Au$_4$Zr$_3$Ge$_4$ (space group Pm, monoclinic) | DFT (r2SCAN) | number of electrons in occupied 4d states per Zr atom: 3.1 | Zr 4d-band center vs. E$_F$ (occupied states): -2.61 eV | number of electrons in occupied 5d states per Au atom: 9.5 | Au 5d-band center vs. E$_F$ (occupied states): -5.56 eV | number of electrons in occupied 4s states per Ge atom: 1.5 | Ge 4s-band center vs. E$_F$ (occupied states): -9.23 eV